Computed values

Q: What does PBE give for TaFeP [Pnma, #62]?
A: The mass density is 11.68 g/cc, the formation energy with respect to competing phases is -134 meV per atom, the cohesive energy per atom is 6.37 eV/atom and the DOS(EF) is 0.26 per eV per atom.

Task: estimate the r2SCAN result for SrBiSb [P21/m].
Answer: average volume per atom 33.5 Å3/atom